First-principles data

compound & space group & case & functional & remark & ΔE relative to the P3m1 ordered structure (25% unlike pairs) [meV atom⁻¹] \\
\hline
HfSSe & P-3m1 & P-3m1 ordering, 25% unlike pairs & DFT-LDA & doubtful: it includes the strain energy of another functional's geometry & -2.775 \\